Zr₃Y₄O₁₂ (space group P-1) was studied in r2SCAN+rVV10 (remark: doubtful: it includes the strain energy of another functional's geometry), where its ΔEf equals -3.96 eV atom⁻¹. Zn₂CuPd₆ (space group Fmmm) was studied in PET-OMAD-S (machine-learned potential), where its ΔEf equals -0.34 eV atom⁻¹.